When orthorhombic Co2PtNi (No. 47) is calculated with PET-OMat-S (machine-learned potential) (remark: without LO-TO splitting), the highest Γ-point phonon frequency is 239 cm-1.
We ran GGA-PBE on CuPt-ordered Ga2PAs and found that its lowest optical-branch frequency at the BZ center (negative for an imaginary mode) is 69.04 cm-1.
When rhombohedral InGaPAs (No. 160) (+3.6% (0001) biaxial strain) is calculated with MACE-MPA-0 (machine-learned potential), the elastic strain energy is 23.42 meV per atom and the mean in-plane stress σ∥ (positive = tensile) is 3.920 GPa.
When rhombohedral BaSrAsI (No. 160) is calculated with GGA-PBEsol, the volume is 37.6 A^3/atom.